Simulation summary

Task: estimate the r2SCAN+rVV10 result for montroydite (HgO).
Answer: theoretical density 10.74 g/cm³, formation energy ΔE_cp relative to the most competing phases 68 meV/atom and E_coh 2.18 eV/atom
Measurements on HgO (Pnma) find a density of 11.14 g/cm³ (montroydite, orthorhombic) and a cohesive energy of 400 kJ/mol (heats of formation).

Q: What does DFT (PBE) give for orthorhombic Rb2ScBr3Cl2 in Fmm2, no. 42?
A: The magnetic moment is 0.00 μB/atom.